Simulation summary

crystal  symmetry  method  real part ε_1 of the complex permittivity for 633 nm light  imaginary permittivity ε″ at 633 nm
Mg6Ir2Zn  P42/mnm  r2SCAN  -5.3  15
orthorhombic InNi2Er2  Cmmm  r2SCAN  -6.2  16
Co2HfGa  P4/mmm  r2SCAN  13  16
NbV5W6  Immm  r2SCAN  -0.17  25
tetragonal NiYSi3  I4mm  r2SCAN  1.7  26
cubic SnRhHf  F-43m  r2SCAN  16  1.1
orthorhombic AgScGe  Pnma  r2SCAN  5.6  28
orthorhombic In3RhMg2  Pmma  r2SCAN  -5.3  33
hexagonal Sn6Ta6Y  P6/mmm  r2SCAN  1.5  19
orthorhombic Pt5RhZr2  Pbam  r2SCAN  12  28
hexagonal Sn2Pd3Sr  P6/mmm  r2SCAN  -4.8  13
monoclinic Y6As3P2S  C2/m  r2SCAN  9.7  7.3
monoclinic GaZn3Ba2  Cm  r2SCAN  -2.1  17
cubic Bi2Rb  Fd-3m  r2SCAN+rVV10  -14  2.8
hexagonal Sc4SiC2S  P-6m2  r2SCAN  5.6  14
orthorhombic AlCuPtPd  Pmmm  r2SCAN  -5.6  22
orthorhombic Au6Pd5Hf  Immm  r2SCAN  -5.5  21
cubic AuV6Ge  Pm-3  r2SCAN  1.5  31
rhombohedral Nb2CSb2  R-3m  r2SCAN+rVV10  5.3  23
monoclinic AlInSr  C2/m  r2SCAN  6.6  30
Sr2ScAu4Ga3  P-4m2  r2SCAN  -9.8  16
orthorhombic CuPtSc  Cmcm  r2SCAN  -2.0  14
Ba2Au3Zn4In  P-4m2  r2SCAN  -11  18
rhombohedral Mg2B  R3m  r2SCAN  -26  22
rhombohedral AuCoTe2  R-3m  r2SCAN  12  15
tetragonal SnNi8  I4/mmm  r2SCAN  -12  19
rhombohedral PtPdLa2  R-3m  r2SCAN  -19  14
YNi4ZnAl2  R-3m  r2SCAN  -8.6  14
cubic Ni7Sc4Ge6  Im-3m  r2SCAN  -2.7  17
orthorhombic RuTaB  Pmma  r2SCAN  15  27
orthorhombic PdBaSb2  Cmcm  r2SCAN+rVV10  -1.3  13
cubic InRh6Y12  Im-3  r2SCAN  -0.15  21